DFT-HSE06 predicts that Nᵢ in wurtzite CdS has a distance from the N atom to its nearest neighbour, S (charge +2) of 1.68 Å, a distance from the N atom to its nearest neighbour, S (charge +1) of 1.57 Å, a distance from the N atom to its nearest neighbour, S (charge 0) of 1.65 Å and a distance from the N atom to its nearest neighbour, S (charge -1) of 1.73 Å. DFT-HSE06 gives single N adatom on a freestanding 1T-SnS₂ monolayer (remark: the same atoms are lower as another defect; such sites, shapes and spins missed their lab check) a distance from the N atom to its nearest neighbour, S (charge -1) of 1.56 Å, a height of the N atom above the sheet's outer atomic plane (charge -1) of 0.41 Å and a Bader charge of the N atom (charge -1) of -1.42 e.